CaLaFe2O6 in Pmn21 was studied in r2SCAN, where its calculated minimum vertical gap between the valence and conduction bands equals 0.40 eV. A vacancy on the Tm sublattice (VTm) in monoclinic sodium thulium indium selenide (Na3Tm2InSe6) in C2/m was studied in r2SCAN+rVV10 with HSE06 band edges (remark: further charges may be stable; 4f levels left out), where its triple donor level (2+/3+) above E_v equals 0.30 eV, its triple donor level (2+/3+) below E_c equals 1.90 eV, its double donor level (+/2+) above E_v equals 0.36 eV, its double donor level (+/2+) below E_c equals 1.85 eV, its transition level (2−/+) above E_v equals 0.99 eV and its transition level (2−/+) below E_c equals 1.21 eV. Within r2SCAN with HSE06 band edges, a vacancy on the As sublattice (VAs) in tetragonal As1 Cu1 Ga2 Se2 in I-4m2 (growth conditions giving the lowest defect formation energy) is found to have an E_form at the VBM (q = -1) of 3.04 eV, an E_form at the VBM (q = -2) of 4.78 eV and an E_form at the VBM (q = -3) of 5.44 eV. The (103) surface of tetragonal barium iridium boride (BaIr2B2) in I4/mmm (outermost layer Ir, subsurface B) was studied in r2SCAN, where its mean of the two principal surface stresses (tension positive) equals -0.7 N/m. Interstitial H in BaTb2S4 in Pnma (in the growth that favours it most) was studied in r2SCAN+rVV10 with HSE06 band edges, where its E_form at the VBM (q = +1) equals -0.05 eV and its E_form at the VBM (q = -1) equals 3.69 eV. A random mixed crystal of Hf0.5Zr0.5Se3 in P2_1/m was studied in HSE06, where its calculated band-gap energy equals 1.00 eV. Within r2SCAN, the (011) surface of TaCo2B in P21/c (ending in B over Co) is found to have a mean of the two principal surface stresses (tension positive) of 2.5 N/m. Within r2SCAN+rVV10 with HSE06 band edges, interstitial H in Te2SO7 in Pmn21 (remark: The perfect crystal gains by a distortion that a defect or a carrier set off in another calculation, so it is probably unstable at 0 K, and these numbers are for the undistorted form) is found to have a zero-phonon line for hole capture in charge state -1 of 2.88 eV and a relaxation energy for hole capture in charge state -1 of 2.56 eV. hexagonal YFe intermetallic in P6_3/mmc was studied in r2SCAN+rVV10, where its E_exf equals 92.6 meV Å⁻², its per-atom exfoliation energy equals 297 meV/atom, its N(E_F) of the monolayer equals 0.78 per eV per atom, its single-layer work function Φ equals 3.24 eV and its net magnetic moment of the monolayer equals 1.84 μB per formula unit. A complex of a N atom occupying an O lattice site and a Mg atom occupying a Si lattice site (NO–MgSi) in α-quartz silicon dioxide in P3_221 was studied in HSE06 (remark: Mg_Si–N_O can rearrange into a lower defect), where its complex binding energy (positive if bound) for (Mg_{Si}-N_{O})′ from Mg_{Si}′ + N_{O}× equals 1.46 eV and its complex binding energy (positive if bound) for (Mg_{Si}-N_{O})′′ from Mg_{Si}′′ + N_{O}× equals -0.24 eV. The (001) surface of monoclinic potassium heptafluoroprotactinate(V) (K2PaF7) in C2/c (outermost layer half a layer of F, subsurface half a layer of F and F) was studied in r2SCAN, where its surface energy equals 0.26 J/m^2. The (010) surface of orthorhombic barium aluminum oxide (Ba2Al6O11) in Pnnm (outermost layer Ba, subsurface 2 O, from the bulk band edges) was studied in r2SCAN, where its conduction band minimum below the vacuum level equals -1.04 eV.